Computed values

compound & theory & remark & adatom–surface atom exchange barrier, E$_{ex}$ [eV] \\
\hline
single Co adatom on the Ta(110) surface whose outermost layer is one-quarter Cu & DFT-PBEsol & not checked against measurements; may be too low, as the atom has already sunk at this saddle; the adatom is metastable, as it's lower once it enters or rearranges the surface; functionals disagree on its spin; the added element's arrangement is assumed & 0.389 \\
single W adatom on the Cu(100) surface whose outermost layer is one-quarter Ta & DFT-PBEsol & not checked against measurements; a lower site may have been missed; the adatom is metastable, as it's lower once it enters or rearranges the surface; it may sink or react before it hops; the adatom is partly embedded, or the surface buckles under it; the added element's arrangement is assumed & 0.148 \\
a single Sb adatom on Mo(100) & RPBE & the same calculation in r2SCAN+rVV10 missed its lab check on barriers; probably depends on the cell's size & 1.546 \\